Calculated properties

DD-r2SCAN gives the (F_i + H_i) complex in GaN (net spin 0 μB at charge +2 and 1 μB at charge +1) (remark: the same atoms are lower as another defect; it has rearranged away from the named sites) a transition level ε(+2/+1) measured from the VBM of 1.46 eV and a transition level ε(+2/+1) measured down from the CBM of 2.23 eV.
HSE06-D3(BJ)//r2SCAN+rVV10 gives the reaction O-Co(C5H5)* + MeOH → O-Co(OMe)* + CpH (co-reactant's ligand exchange; following O-H* + CoCp2 → O-Co(C5H5)* + CpH; the grafted Co is bonded to one O and one OH of the surface) on α-cristobalite SiO2(101) with 4.9 single silanols per nm² (1.63 nm² cell) (remark: r2SCAN+rVV10 missed its lab check on barriers; a spin crossing wasn't calculated; its electronic state is in doubt; the reference surface isn't in its lowest form; the reference surface relaxed to a lower form) an Ea (relative to the adsorbed state) of 0.69 eV and an overall barrier height, largest energy difference between any state and a later, higher one, counting desorption of 1.03 eV.
r2SCAN+rVV10 gives the band of the rock of NH2 bonded to two Mo (one mode per cell) at the reacting site after the step NH3 → NH2* + H* (NH3 dissociates at a bond to H) on bare Mo(110) (1.1 nm² cell) (remark: not checked against measurements; the product may have lower forms) an IIR per cell (E ⊥ surface) of 0.0 km/mol.
r2SCAN+rVV10 gives a surface Cu atom (bonded to 9 Cu, and to Br of the adsorbate; level with the adsorbate-free surface's top heavy atom; one of 3 alike) beside reacted SiH2Br2 (split into BrH2Si (on Cu) and Br (on Cu)) on bare Cu(111) (coverage 1.14 per nm²) (remark: other products may be lower) a minimum bond distance r_min(Cu–Cu) of 2.48 angstrom, a Cu-Cu bond length (max) of 2.59 angstrom and a d(Cu–Br_ads) of 2.53 angstrom.
PBE0-D3(BJ)//ωB97X-D3(BJ) gives gas-phase protolytic ligand exchange between AlH(CH3)2 and (CH3)2NNH2 forming Al(CH3N(CH3)NH)(CH3)2 and H2 (remark: the same calculation in ωB97M-V missed its lab check on activation energies) an enthalpy of the singlet transition state relative to the separated reactants at 298 K of -14.8 kJ/mol.
PBE0-D3(BJ)/SMD//B3LYP-D4 with 12 explicit outer waters gives the aqueous equilibrium [Rh(H2O)6]³⁺ + C3H4N2 ⇌ [Rh(C3H4N2)(H2O)5]³⁺ + H2O (ligand, in any protonation state: pyrazole) (remark: the same calculation in ωB97M-V/SMD missed its lab check; the method's mean absolute error on like measurements is 3.3 log units) a lg K for complex formation at 25 °C of 11.3.
LAK ΔSCF on r2SCAN geometries gives an O atom (neighbours Ga at 1.93 Å (which has 5 O), In at 2.12 Å (6 O), In at 2.23 Å (6 O), In at 2.26 Å (6 O)) in amorphous In-Ga oxide (In:Ga = 2:1) (defect-free, quenched sample 3) (remark: not checked against measurements; a learned potential made the glass) an O 1s BE shift vs. mean O BE of the defect-free film of 0.10 eV.
rev-vdW-DF2 predicts that the reaction AlF2I* → AlFI* + F* on Al-terminated NiAl(100) (remark: this method puts whole depositions too far uphill) has a reaction energy relative to isolated adsorbed species, without coadsorbate interactions of 0.16 eV.